WC run on LiMgSc8Ag2Zn4 (P2/m) (remark: doubtful: it includes the strain energy of another functional's geometry) finished: energy relative to the composition-weighted average of MgSc4AgZn2 and LiSc4AgZn2 in their R-3m forms = -0.012 meV/atom